Simulation summary

formula & space group & theory & elastic modulus C44 [GPa] & Poisson's ratio (Voigt–Reuss–Hill average) & empirical-model Hv [GPa] & polycrystalline P-wave velocity [km s⁻¹] & transverse elastic wave velocity in the polycrystal [km s⁻¹] & Debye temperature ΘD from the average sound velocity [K] & expt. \\
\hline
wurtzite aluminum arsenide & No. 186 & GFN1-xTB (tight binding) & 22.07 & 0.321 & 4.142 & 5.159 & 2.652 & 317.1 & AlAs (F-43m): longitudinal speed of sound 5.7 km/s (approximate, derived from GaAs/AlAs superlattice line frequencies with elastic model, along growth axis, Raman folded acoustic phonons); AlAs (sphalerite, F-43m): microindentation hardness 500 kgf/mm², or 4.9 GPa (50 g load), Debye temperature 417 K; AlAs (zincblende, F-43m): Poisson's ratio 0.26 \\